DFT results

Mo(CH2CHCH2)3(CH2CHCH)/Mo(110) | rev-vdW-DF2 | shortest adsorbate-surface Mo-Mo bond length: 2.44 Å | d(C_ads–Mo_surf), shortest: 2.13 Å | d(H_ads–Mo_surf), shortest: 2.04 Å | maximum Mo-C bond length within the adsorbate: 2.50 Å | longest carbon-carbon bond length in the adsorbate: 1.51 Å | maximum C-H bond length within the adsorbate: 1.15 Å